Computed values

## 4H-silicon carbide, B substitutional on Si paired with the H interstitial, 4H polytype, charge -1, spin 1/2, on the hexagonal site of Si, about C3v symmetry, nucleus: Si with 4 C at 1.88 to 1.91 Å, 3.09 Å from the atom with the most spin, mean of 6 alike
HSE06 hybrid DFT results
remark: the isotropic part lacks core polarization
²⁹Si isotropic hyperfine coupling constant: -8.85 MHz
axial component b of the ²⁹Si hyperfine tensor (A∥ = a + 2b): -1.68 MHz

## β-silicon nitride, C substitutional on N paired with the O interstitial, charge +2, spin 1/2, on the N site with 3 Si at a mean 1.73 Å, about C1 symmetry, nucleus: Si with 3 N at 1.70 to 1.72 Å and 1 C at 1.85 Å, 1.85 Å from the atom with the most spin
DD-PBE0 on HSE06 geometries results
remark: the isotropic part lacks core polarization
²⁹Si isotropic hyperfine coupling constant: 37.8 MHz
axial component b of the ²⁹Si hyperfine tensor (A∥ = a + 2b): 2.33 MHz